Computed values

indium bismuth selenide In2BiSe [R-3m]; PET-OMat-S (machine-learned potential); E_form: -0.2 eV atom⁻¹
zinc gallium scandium oxide Zn2Ga3ScO8 [R-3m]; DFT-PBEsol; E_form: -2.1 eV atom⁻¹
intermetallic PtPd [P-6m2]; RPA@r2SCAN (remark: doubtful: it includes the strain energy of another functional's geometry); E_form: 0.0 eV atom⁻¹
MgCdGe2Bi4 [I-4]; PET-OMat-S (machine-learned potential); E_form: 0.1 eV atom⁻¹
AlGeTe2 [R-3m]; SCAN; E_form: -0.1 eV atom⁻¹
barium platinum phosphide BaPt3P [P4mm]; PET-MAD-S 1.6 (machine-learned potential); E_form: -0.9 eV atom⁻¹
K3Lu3Se4S2 [C2/m]; DFT (r2SCAN); E_form: -2.0 eV atom⁻¹
K2YBiSe3S [Pm]; DFT (r2SCAN); E_form: -1.5 eV atom⁻¹
intermetallic CuAg3 [Pm-3m]; rMS-RPBEl; E_form: 0.1 eV atom⁻¹
yttrium indium gallium phosphide Y6In2GaP3 [C2/m]; N12; E_form: -1.0 eV atom⁻¹
intermetallic VRuPt2 [P4/mmm]; PET-OMat-S (machine-learned potential); E_form: -0.4 eV atom⁻¹
MgZn2SSe2 [Cmc21]; WC (remark: doubtful: it includes the strain energy of another functional's geometry); E_form: -0.9 eV atom⁻¹
barium gold arsenide Ba2AuAs [Fm-3m]; AM05; E_form: -1.0 eV atom⁻¹
intermetallic ScW2Al4 [I4/mmm]; DFT (r2SCAN); E_form: -0.3 eV atom⁻¹
cadmium mercury telluride CdHg6Te7 [R3m]; PET-MAD-S 1.6 (machine-learned potential); E_form: -0.3 eV atom⁻¹
Ti2AlRh [P4/mmm]; DFT (r2SCAN); E_form: -0.6 eV atom⁻¹